First-principles data

Formula & Space group & System & Functional & Remark & Result \\
\hline
In$_{4}$Ga$_{3}$As$_{7}$ & Cm & - & HSE & - & computed largest spacing between adjacent energy levels near the Fermi level 0.564 eV; computed E$_{LUMO}$ − E$_{HOMO}$ 0.564 eV \\
Ba$_{2}$CdPoO$_{6}$ & Fm$\bar{3}$m & Cl incorporated on the O sublattice, sublattice concentration 1/24 & HSE & - & computed largest spacing between adjacent energy levels near the Fermi level 1.260 eV; computed E$_{LUMO}$ − E$_{HOMO}$ 0.000 eV \\
iridium sesquisulfide (Ir$_{2}$S$_{3}$) & Pbcn & Co incorporated on the Ir sublattice, sublattice concentration 1/16 & r²SCAN & - & computed largest spacing between adjacent energy levels near the Fermi level 0.608 eV; computed E$_{LUMO}$ − E$_{HOMO}$ 0.608 eV \\
In$_{4}$Al$_{2}$P$_{5}$As & Pmm2 & Pb incorporated on the Al sublattice (site 1 of 2), sublattice concentration 1/4 & HSE & doubtful & computed largest spacing between adjacent energy levels near the Fermi level 0.449 eV; total magnetization of the cell 0.000 μB; maximum local spin moment 0.000 μB \\